Computed values

1. quartz (SiO2) (P3_221), nearest-neighbor Li_{i}–B_{Si} pair, charge +1, spin 1/2, about C1 symmetry, nucleus: O with 1 Si at 1.67 Å and 1 Li at 1.90 Å, with the most spin: DD-PBE0 on HSE06 geometries Fermi contact hyperfine coupling a_iso of ¹⁷O -55.7 MHz, ¹⁷O dipolar hyperfine coupling T (A∥ = a_iso + 2T) -137 MHz, ¹⁷O C_Q -16.0 MHz, net spin within the atom's Voronoi cell 0.936 electrons
2. monoclinic ZrO2 (P21/c), Ge on Zr's site next to Nb on Zr's site, charge 0, spin 1/2, about C1 symmetry, nucleus: O with 3 Zr at 2.10 to 2.22 Å, 2.42 Å from the atom with the most spin: DD-PBE0 on HSE06 geometries (remark: this charge is never the stable one) Fermi contact hyperfine coupling a_iso of ¹⁷O -38.4 MHz, ¹⁷O dipolar hyperfine coupling T (A∥ = a_iso + 2T) -8.99 MHz, ¹⁷O C_Q -0.93 MHz, net spin within the atom's Voronoi cell 0.066 electrons
3. HfO2 (Pca21), C on O's site next to C on O's site, charge +1, spin 1/2, on the O site with 4 Hf at a mean 2.18 Å and the O site with 4 Hf at a mean 2.18 Å, about C1 symmetry, nucleus: O with 4 Hf at 2.12 to 2.26 Å, 2.82 Å from the atom with the most spin: r2SCAN on HSE06 geometries (remark: the electron may be partly the host's own; in a test radical the isotropic part was over 25% off the all-electron value) Fermi contact hyperfine coupling a_iso of ¹⁷O -7.61 MHz, ¹⁷O dipolar hyperfine coupling T (A∥ = a_iso + 2T) -2.38 MHz
4. rutile TiO2, nearest-neighbor H_{i}–Ga_{Ti} pair, charge -1, spin 1/2, about C1 symmetry, nucleus: O with 3 Ti at 1.86 to 2.04 Å, 2.04 Å from the atom with the most spin: HSE06 Fermi contact hyperfine coupling a_iso of ¹⁷O 5.91 MHz, ¹⁷O dipolar hyperfine coupling T (A∥ = a_iso + 2T) -2.77 MHz, net spin within the atom's Voronoi cell 0.015 electrons, s-projected spin magnetization within the atom's PAW sphere -0.001 electrons, PAW-sphere p spin population of the atom -0.008 electrons
5. HfZrO4 (Pc), Mn_{Hf}, polar orthorhombic phase, Hf and Zr in alternate (001) planes, charge 0, spin 3/2, about C1 symmetry, nucleus: O with 1 Mn at 2.05 Å, 2 Zr at 2.15 to 2.41 Å and 1 Hf at 2.29 Å, 2.05 Å from the atom with the most spin: PBEsol on HSE06 geometries Fermi contact hyperfine coupling a_iso of ¹⁷O 0.73 MHz, ¹⁷O dipolar hyperfine coupling T (A∥ = a_iso + 2T) 2.02 MHz, ¹⁷O C_Q -2.88 MHz, net spin within the atom's Voronoi cell 0.003 electrons
6. alpha-Al2O3 (R-3c), nearest-neighbor V_{Al}–Y_{Al} pair, charge 0, spin 1/2, about C1 symmetry, nucleus: O with 3 Al at 1.87 to 1.98 Å, with the most spin: r2SCAN on HSE06 geometries (remark: a lower, rearranged state exists; in a test radical the isotropic part was over 25% off the all-electron value) Fermi contact hyperfine coupling a_iso of ¹⁷O -94.7 MHz, ¹⁷O dipolar hyperfine coupling T (A∥ = a_iso + 2T) -112 MHz
7. tetragonal SrTiO3, Os_{Ti}, charge 0, spin 1, about C1 symmetry, nucleus: O with 1 Ti at 1.93 Å, 1 Os at 2.00 Å and 4 Sr at 2.72 to 2.81 Å, 2.0 Å from the atom with the most spin: HSE06 (remark: some of the distortion may be the host's own) Fermi contact hyperfine coupling a_iso of ¹⁷O -0.18 MHz, ¹⁷O dipolar hyperfine coupling T (A∥ = a_iso + 2T) -3.33 MHz, ¹⁷O C_Q -4.04 MHz, η_Q 0.26, net spin within the atom's Voronoi cell 0.049 electrons, PAW-sphere p spin population of the atom 0.026 electrons
8. rock-salt MgO, nearest-neighbor V_{O}–Na_{Mg} pair, charge 0, spin 1/2, about C4v symmetry, nucleus: O with 6 Mg at 2.09 to 2.11 Å, 6.33 Å from the atom with the most spin, mean of 4 alike: PBEsol on HSE06 geometries Fermi contact hyperfine coupling a_iso of ¹⁷O -1.99 MHz, ¹⁷O dipolar hyperfine coupling T (A∥ = a_iso + 2T) -0.14 MHz, ¹⁷O C_Q 0.09 MHz, net spin within the atom's Voronoi cell 0.001 electrons
9. HfSiO4 (I4_1/amd), nearest-neighbor Y_{Hf}–Al_{Si} pair, charge -1, spin 1/2, about Cs symmetry, nucleus: O with 1 Si at 1.63 Å and 2 Hf at 2.11 to 2.29 Å, 2.73 Å from the atom with the most spin, mean of 2 alike: HSE06 Fermi contact hyperfine coupling a_iso of ¹⁷O -6.62 MHz, ¹⁷O dipolar hyperfine coupling T (A∥ = a_iso + 2T) -6.19 MHz, ¹⁷O C_Q 2.99 MHz, η_Q 0.85, net spin within the atom's Voronoi cell 0.033 electrons, s-projected spin magnetization within the atom's PAW sphere 0.001 electrons
10. bixbyite Y2O3, nearest-neighbor Al_{Y}–Al_{Y} pair, charge -1, spin 1/2, on the Y site with 6 O at a mean 2.28 Å and the Y site with 6 O at a mean 2.28 Å, about C1 symmetry, nucleus: O with 1 Al at 1.86 Å and 3 Y at 2.37 to 2.40 Å, 2.4 Å from the atom with the most spin: HSE06 Fermi contact hyperfine coupling a_iso of ¹⁷O -19.4 MHz, ¹⁷O dipolar hyperfine coupling T (A∥ = a_iso + 2T) -2.22 MHz, ¹⁷O C_Q -2.10 MHz, η_Q 0.49, net spin within the atom's Voronoi cell 0.048 electrons, s-projected spin magnetization within the atom's PAW sphere 0.002 electrons
11. InGaZnO4 (P2/m), Mn on Ga's site, Ga and Zn ordered in rows, charge -1, spin 5/2, about Cs symmetry, nucleus: O with 1 Ga at 1.84 Å, 2 Zn at 1.94 to 2.19 Å and 1 Mn at 2.07 Å, 2.07 Å from the atom with the most spin, mean of 2 alike: HSE06 Fermi contact hyperfine coupling a_iso of ¹⁷O -7.63 MHz, ¹⁷O dipolar hyperfine coupling T (A∥ = a_iso + 2T) -0.81 MHz, ¹⁷O C_Q -3.52 MHz, η_Q 0.82, net spin within the atom's Voronoi cell 0.065 electrons, s-projected spin magnetization within the atom's PAW sphere 0.004 electrons
12. rutile GeO2, Cu_{Ge}, charge 0, spin 3/2, about Cs symmetry, nucleus: O with 2 Ge at 1.97 to 2.02 Å and 1 Cu at 1.98 Å, 1.98 Å from the atom with the most spin: DD-PBE0 on HSE06 geometries Fermi contact hyperfine coupling a_iso of ¹⁷O -33.1 MHz, ¹⁷O dipolar hyperfine coupling T (A∥ = a_iso + 2T) -39.2 MHz, ¹⁷O C_Q -11.2 MHz, net spin within the atom's Voronoi cell 0.918 electrons
13. monoclinic Ga2O3, Pt_{Ga}, charge 0, spin 1/2, on the Ga site with 6 O at a mean 2.00 Å, about C1 symmetry, nucleus: O with 2 Ga at 1.84 to 1.95 Å and 1 Pt at 2.02 Å, 2.02 Å from the atom with the most spin: DD-PBE0 on HSE06 geometries Fermi contact hyperfine coupling a_iso of ¹⁷O -12.4 MHz, ¹⁷O dipolar hyperfine coupling T (A∥ = a_iso + 2T) -3.01 MHz, ¹⁷O C_Q 6.95 MHz, net spin within the atom's Voronoi cell 0.015 electrons
14. zircon-type ZrSiO4, nearest-neighbor V_{O}–La_{Zr} pair, charge +2, spin 1/2, about C1 symmetry, nucleus: O with 1 Si at 1.60 Å, 1 Zr at 2.15 Å and 1 La at 2.44 Å, 2.43 Å from the atom with the most spin: HSE06 (remark: the defect's images may have set the spin's place) Fermi contact hyperfine coupling a_iso of ¹⁷O -5.42 MHz, ¹⁷O dipolar hyperfine coupling T (A∥ = a_iso + 2T) -15.8 MHz, ¹⁷O C_Q 3.53 MHz, η_Q 0.56, net spin within the atom's Voronoi cell 0.087 electrons, s-projected spin magnetization within the atom's PAW sphere 0.001 electrons
15. hexagonal La2O3 (P-3m1), N on O's site next to Zr on La's site, charge +3, spin 1/2, on the O site with 4 La at a mean 2.39 Å, about C1 symmetry, nucleus: O with 1 Zr at 2.14 Å and 4 La at 2.70 to 2.94 Å, 2.73 Å from the atom with the most spin: PBEsol on HSE06 geometries Fermi contact hyperfine coupling a_iso of ¹⁷O -6.05 MHz, ¹⁷O dipolar hyperfine coupling T (A∥ = a_iso + 2T) -4.99 MHz, ¹⁷O C_Q 1.04 MHz, net spin within the atom's Voronoi cell 0.032 electrons
16. rutile SnO2 (P42/mnm), N on O's site next to Zn on Sn's site, charge 0, spin 1/2, about C1 symmetry, nucleus: O with 1 N at 1.34 Å, 1 Zn at 2.15 Å and 1 Sn at 2.27 Å, part of the defect, 1.34 Å from the atom with the most spin: HSE06 Fermi contact hyperfine coupling a_iso of ¹⁷O -30.0 MHz, ¹⁷O dipolar hyperfine coupling T (A∥ = a_iso + 2T) -43.9 MHz, net spin within the atom's Voronoi cell 0.243 electrons, s-projected spin magnetization within the atom's PAW sphere 0.005 electrons, PAW-sphere p spin population of the atom 0.196 electrons